Computed values

DD-PBE0 gives Vac_Rb^{×} in Rb2SiH5F (I4mm, No. 107) (supercell of 36 atoms) a calculated gap between the highest occupied and lowest unoccupied levels of 0.000 eV. HISS predicts that a free-standing 2D crystal of NiTeS has a calculated gap between the highest occupied and lowest unoccupied levels of 0.085 eV. r²SCAN+D3(BJ) predicts that Si_S in molybdenite (molybdenum disulphide) (P63/mmc, No. 194) (substituted fraction x = 1/16) has a calculated gap between the highest occupied and lowest unoccupied levels of 0.113 eV. MS0 predicts that Vac_In^{×} (next to 3 P and 1 Sb) in ordered InP0.5As0.25Sb0.25 (P3m1, No. 156) (supercell of 32 atoms) (remark: doubtful: the moment doesn't fit the electron count, so bands are partly filled on this k-mesh) has a calculated gap between the highest occupied and lowest unoccupied levels of 0.000 eV. HSE06 predicts that Ta_Li^{×} in LiTaIrAl (F-43m, No. 216) (supercell of 32 atoms) has a calculated gap between the highest occupied and lowest unoccupied levels of 0.000 eV and a maximum local spin moment of 0.798 μB. HSE06 gives Vac_Ga^{×} (next to 1 As and 3 P) in In2Ga4P3As3 (P1, No. 1) (supercell of 24 atoms) a calculated gap between the highest occupied and lowest unoccupied levels of 0.000 eV. r²SCAN gives P_N (site 3 of 4) in Ta2Nb5N7 (P-6m2, No. 187) (doped with 14.3% phosphorus) a calculated gap between the highest occupied and lowest unoccupied levels of 0.000 eV. DD-RSH-CAM predicts that In_Sn in SnH2F2 (P21, No. 4) (substituted fraction x = 1/6) has a calculated gap between the highest occupied and lowest unoccupied levels of 3.397 eV and a total spin magnetic moment of the cell of 1 μB.